Calculated properties

crystal; space group; method; calculated band gap [eV]; measured
CoS2; Pa-3; revPBE; 0.0; band gap = 0 eV (a metal, no gap)
OsO2; P42/mnm; DFT-PBE; 0.0; -